crystal & space group & method & remark & result \\
\hline
NaCa$_2$PuS$_4$ (sodium calcium plutonium sulfide) & P2/m, monoclinic & DFT-r2SCAN & - & on-site magnetic moment m_Pu 4.73 μB \\
Ti-Ni-Pt compound Ti$_2$Ni$_9$Pt & P4/mmm, tetragonal & DFT-r2SCAN & - & n(Ti 3d) per atom summed over filled states 2.9; E$_F$-referenced center of mass of the occupied Ti 3d partial DOS -2.80 eV; n(Ni 3d) per atom summed over filled states 8.8; E$_F$-referenced center of mass of the occupied Ni 3d partial DOS -2.05 eV; n(Pt 5d) per atom summed over filled states 9.1; E$_F$-referenced center of mass of the occupied Pt 5d partial DOS -3.71 eV \\
NaSb$_3$F$_{10}$ & P6$_3$, hexagonal & DFT-r2SCAN & - & elastic tensor component C$_{11}$ 55.7 GPa; elastic tensor component C$_{12}$ 26.6 GPa; elastic tensor component C$_{13}$ 9.1 GPa; elastic tensor component C$_{33}$ 24.8 GPa; elastic tensor component C$_{44}$ 8.8 GPa \\
Li$_2$BaTcCl$_8$ (lithium barium technetium chloride) & P$\bar{1}$, triclinic & r2SCAN+rVV10 & - & magnetization M 0.0 μB per atom \\
Zr$_7$O$_{11}$N$_2$ & P1, triclinic & DFT-r2SCAN & - & electron DOS effective mass 7.8 mₑ; effective density of states in the conduction band at 300 K 5.5e+20 cm⁻³; energy separation to the next conduction band 0.01 eV; hole effective mass 8.4 mₑ; hole DOS mass m$_{dh}$ 7.3 mₑ; effective density of states at the valence band edge at 300 K 5e+20 cm⁻³ \\
La4MnOSe6 & P63mc & DFT-r2SCAN & - & electric field gradient (EFG) V$_{zz}$ at manganese nuclei 0.41 ×10²¹ V/m²; EFG asymmetry parameter η at the Mn site 0.00; Mn quadrupolar coupling constant C$_Q$ (absolute value) 3.29 MHz; position of the highest-frequency peak in the manganese NQR spectrum 0.987 MHz; electric field gradient (EFG) V$_{zz}$ at oxygen nuclei 0.87 ×10²¹ V/m²; EFG asymmetry parameter η at the O site 0.00 \\
Y-Zr-Zn compound Y$_2$ZrZn$_3$ & P$\bar{3}$m1, trigonal & DFT-r2SCAN & metallic, and in good metals electrons carry most of the heat & Pugh's ratio B/G 2.22; longitudinal acoustic velocity 4.46 km/s; transverse acoustic velocity 2.37 km/s; Debye velocity 2.65 km/s; θ$_D$ 285 K; minimum lattice contribution to the thermal conductivity 0.67 W/(m·K) \\
C$_{22}$H$_{30}$N$_4$O$_{12}$Zn$_3$ & P$\bar{1}$, triclinic & r2SCAN+rVV10 & - & n(C 2p) per atom summed over filled states 2.6; C 2p-band center vs. VBM (occupied states) -5.35 eV; n(O 2p) per atom summed over filled states 4.8; O 2p-band center vs. VBM (occupied states) -3.68 eV \\